DFT results

Formula	Symmetry	System	Method	Remark	Result
Li2PbGeCl6	R3	Ge_Li× defect (site 2 of 2), 40-atom supercell	WC	-	net spin magnetic moment per cell 1 μ_B; maximum local spin moment 0.204 μ_B
calcium wolframate	I4_1/a	Sc_Ca defect, sublattice concentration 1/8	r2SCAN+rVV10	-	net spin magnetic moment per cell 1 μ_B; maximum local spin moment 0.192 μ_B
LiBaInCl6	P312	Cl_i× defect, 27-atom supercell	PBEsol	-	net spin magnetic moment per cell 1 μ_B; maximum local spin moment 0.479 μ_B
GdOCl	P4/nmm	S substituting for Cl, 1 in 8	SOGGA	-	net spin magnetic moment per cell 57 μ_B; maximum local spin moment 6.788 μ_B
NaAg3TiTe4	P-43m	Hg_Ag defect, sublattice concentration 1/12	AM05	-	net spin magnetic moment per cell 0.999 μ_B; maximum local spin moment 0.393 μ_B
Lu5Sn3	P6_3/mcm	Ti_Lu defect (8-fold site), 10% Ti-doped	LDA	doubtful	net spin magnetic moment per cell 0.001 μ_B; maximum local spin moment 0.000 μ_B
Bi4Ta2O11	P-1	Ge_Bi defect (site 3 of 4), sublattice concentration 1/8	SCAN+rVV10	-	net spin magnetic moment per cell 0.999 μ_B; maximum local spin moment 0.356 μ_B
zircon-type ZrSiO4	-	Ru_Si defect, sublattice concentration 1/8	PBEsol	-	net spin magnetic moment per cell 2 μ_B; maximum local spin moment 0.982 μ_B
CaRuO4	I4_1/amd	Os_Ru defect, sublattice concentration 1/8	SOGGA	-	net spin magnetic moment per cell 0.002 μ_B; maximum local spin moment 0.995 μ_B
ZnMnAsO	P4/nmm	O_i× defect, 32-atom supercell	MS-B86bl	doubtful	net spin magnetic moment per cell 1.181 μ_B
TiCo6Si5	P2/m	V_Si× defect (8-fold site), 48-atom supercell	HSE06	doubtful	net spin magnetic moment per cell 22.09 μ_B
Mg2ZrO4	C2/m	V_Mg× defect, 42-atom supercell	r²SCAN	-	net spin magnetic moment per cell 2 μ_B; maximum local spin moment 0.544 μ_B
Ba2CN2I2	C2/m	I_C× defect, 28-atom supercell	LDA	-	net spin magnetic moment per cell 1 μ_B; maximum local spin moment 0.334 μ_B
AlB2As3	P3m1	Si_As defect (next to 3 Al and 1 B), sublattice concentration 1/27	r²SCAN	doubtful	net spin magnetic moment per cell 0.366 μ_B; maximum local spin moment 0.036 μ_B
Cr2CoGaO6	R3	Ni_Co defect, 25% Ni-doped	PBEsol	-	net spin magnetic moment per cell 25 μ_B; maximum local spin moment 2.445 μ_B
RhGaSe3	-	V_Ga× defect in a sheet, 20-atom supercell	LDA	-	net spin magnetic moment per cell 0.973 μ_B; maximum local spin moment 0.162 μ_B